AuCu2Fe in #166, with the lattice vectors of FePd2Au
functional: PBEsol+DMFT
maximum dynamically screened moment of a d shell in the paramagnetic state: 2.646 Bohr magnetons
largest instantaneous d-electron local moment: 2.811 Bohr magnetons

Zr4TiAl3 in Fmmm
functional: LAK
remark: doubtful: it includes the strain energy of another functional's geometry
formation energy from the elements: -0.36 eV atom⁻¹

CdRbCl2Br in #123, [001] axis strained uniaxially by +2%
functional: CHGNet 0.3.0 (machine-learned potential)
E(ε) − E(0): 1.021 meV/atom
σ_uniaxial (tensile > 0): 0.472 GPa

MoSTe in #186
functional: r2SCAN+D3(BJ)
formation energy from the elements: -0.63 eV atom⁻¹

Al5AgNi2Co2 in #10
functional: GGA-PBEsol
electronic DOS in a window of about ±0.2 eV centered on the Fermi energy: 0.511 states/eV per atom

Kr (krypton) in #194
functional: r2SCAN+rVV10
median optical transition energy: 13.46 eV

TlHgCsCl6 in #149, [11-20] axis strained uniaxially by +3%
functional: r²SCAN
E(ε) − E(0): 0.808 meV/atom
σ_uniaxial (tensile > 0): 0.263 GPa

ZnMg2S2Se in #107
functional: LDA
formation energy from the elements: -1.15 eV atom⁻¹

PbSn8 in #139
functional: SOGGA
mean atomic volume: 26.4 Å³ per atom

CuNCO in #8
functional: r²SCAN
remark: doubtful
direction-averaged hole mass m_h (harmonic mean): 3.443 m0

BiBa2KO5 in #71, -1.5% biaxial (010) strain at constant perpendicular cell length
functional: HSE
calculated bandgap: 3.28 eV

VMg4O5 in #87, collinear up-up-down state
functional: WC+U
net magnetization: 0.10 μB/atom

InIr2B in #63, [010] axis strained uniaxially by +0.5%
functional: r²SCAN
cell length a: 2.918 Å
length of lattice vector b: 13.17 Å
unit-cell parameter c: 5.767 Å
calculated density: 15.28 g/cm³
mean nearest-neighbour distance: 2.366 Å
shortest In–neighbor distance in the first coordination shell: 2.876 Å

TiNb3CN3 in P3m1, +0.8% biaxial strain in the (0001) plane
functional: OFR2
calculated bandgap: 0.00 eV

Cd3Mg2Te5 in #119
functional: r²SCAN
elastic constant C33: 49.26 GPa
elastic constant C44: 19.36 GPa
ν (Hill average): 0.342
aggregate compressional wave velocity V_P: 3.423 km/s
v_t (polycrystal): 1.679 km/s
elastic-constant Debye temperature T_D: 172.2 K

Fe5Ti in #216
functional: SevenNet-l3i5 (machine-learned potential)
Hill shear modulus: 57.01 GPa
Young's modulus (Voigt–Reuss–Hill average): 148.2 GPa
elastic constant C11: 179.6 GPa
elastic constant C12: 94.66 GPa
elastic constant C44: 69.46 GPa
ν (Hill average): 0.299

Cu4Zr4Si3Ge in #6
functional: r²SCAN
electronic DOS in a window of about ±0.4 eV centered on the Fermi energy: 0.413 states/eV per atom

ZnPdCoCa2 in #44, with the lattice vectors of Ca2IrPdZn
functional: GGA-PBEsol
mean nearest-neighbour distance: 2.687 Å
mean distance d_avg of the 10 nearest atoms from the Co site: 2.860 Å

SnAuPd2 in #123
functional: optB88-vdW
lowest zone-centre optic mode frequency (negative when imaginary): 58.91 1/cm

AlInSbAs in #156
functional: optB88-vdW
bulk modulus: 48 GPa

Rh4Fe in R-3m
functional: GGA-PBEsol
electron spin polarization in an energy window around E_F: -4.65 %
maximum local spin moment: 2.560 Bohr magnetons

PdZn6Co in #123, under 5 GPa
functional: BEEF-vdW
mean atomic volume: 13.5 Å³ per atom

Li2Lu2Pd2SnSi in R3m
functional: GGA-PBEsol
CBM effective mass: 0.45 m0

Ba2KO6I in #148
functional: MACE-MPA-0 (machine-learned potential)
formation energy from the elements: -1.92 eV atom⁻¹